Calculated properties

Cd3HgSn4S4 [Cm]; vdW-DF-cx; calculated band gap: 0.00 eV
Mg5ZnO6 [R32], +1% biaxial strain in the (0001) plane, other dimensions held; mBJ; calculated band gap: 4.70 eV
CuLa₂LiO₂Te₂ [P4̄m2]; PBEsol; calculated band gap: 1.62 eV
LiClF₂ [R3̄m]; DD-RSH-CAM; calculated band gap: 6.30 eV
zinc-blende ZnSe; r2SCAN; calculated band gap: 1.88 eV [expt.: band gap = 2.7 eV (zincblende, 298 K)]
Al4Si3GeP4 [Cm]; HSE06; calculated band gap: 1.52 eV
V₃TiZr₂O₂ [Imm2]; PBEsol+DMFT; calculated band gap: 0.00 eV
SiSe₂ [Ibam], 6 GPa; rVV10; calculated band gap: 0.79 eV [expt.: SiSe2 (phase not stated) at ambient pressure: band gap = 2.4 eV]